Simulation summary

At the r²SCAN level, the (100) surface of TiVO4 in Pmma (3.8 Å film) shows a work function of 4.96 eV.
At the r²SCAN level, the (0 1 0) surface of MgMnZn6 in Amm2, No. 38 (film thickness 12.4 Å) shows a net moment of 0.40 μB/atom.
At the rev-vdW-DF2 level, the (110) surface of V3W3N4 in P4mm (6.1 Å film) shows a density of states within about 0.2 eV of the Fermi level of 0.659 states/eV per atom.
According to HSE06, the (100) surface of Ag3AsSe4 in Pmn21 (15.9 Å film) has an electron affinity of 4.04 eV.
At the r²SCAN level, the (10-11) surface of Co2Sb3 in R-3c (10.5 Å film) shows a surface energy of 1.21 J/m2.
According to LDA, the (0 0 1) surface of CsInBr3 in P-1, No. 2 (film thickness 8.7 Å) has an ionization energy of 5.93 eV.
At the HSE06 level, S-site I (site 2 of 2) in Cd2Zn2S3Se in Amm2, No. 38 (substitution level 1/12) (remark: doubtful: it includes the strain energy of another functional's geometry) shows a substitution energy of 2.04 eV.
According to HSE06, Mg2Pt3Pd2 in C2/m, No. 12 has a density of states within about 0.4 eV of the Fermi level of 0.436 states/eV per atom.
At the MACE-MPA-0 (machine-learned potential) level, YZrCu4Si4 in P4/mmm, No. 123 shows a bulk modulus of 131 GPa.
According to HISS, a neutral Ru vacancy in RuPtNi2Al4 in P4mm, No. 99 (periodic cell with 32 atoms) has a density of states within about 0.4 eV of the Fermi level of 0.285 states/eV per atom.
At the HSE06 level, the (0 1 0) surface of Nb2Co3Ag in Ama2, No. 40 (film thickness 4.1 Å) shows a calculated band gap of 0.00 eV.
At the r2SCAN+rVV10 level, the (11-20) surface of BaIrNiZn in R3m, No. 160 (film thickness 4.3 Å) shows a work function of 3.54 eV.
At the MACE-MPA-0 (machine-learned potential) level, Co3Ni2 in R-3m, No. 166 (remark: without LO-TO splitting) shows a top optical phonon of 252 cm-1.
According to r2SCAN+SOC, Sc4Cu3Ag3 in Amm2, No. 38 (remark: doubtful: it includes the strain energy of another functional's geometry) has an energy of mixing from Sc2Ag3 and Sc2Cu3 in the I4/mmm structure of 29.07 meV/atom.
According to rMS-RPBEl, the (010) surface of Y2Cr2C3 in C2/m (8.4 Å film) has a work function of 3.24 eV.
According to PBEsol, a neutral Ru vacancy (14-fold site) in Ru6GeSi5 in Pmmm, No. 47 (periodic cell with 24 atoms) has a density of states within about 0.4 eV of the Fermi level of 0.281 states/eV per atom.